First-principles data

r2SCAN-L gives ordered Hg0.25Zn0.5Cd0.25Te (space group Pm) (remark: doubtful: it includes the strain energy of another functional's geometry) a formation energy referenced to the Pmm2 phases of HgZn3Te4 and HgCd3Te4 of 2.764 meV/atom.